DFT results

formula, symmetry, theory, magnitude of CQ(Ge) [MHz], highest nuclear quadrupole resonance frequency of germanium [MHz]
Cu6ZnGe, "P-6m2, hexagonal", DFT (r2SCAN), 3.63, 0.605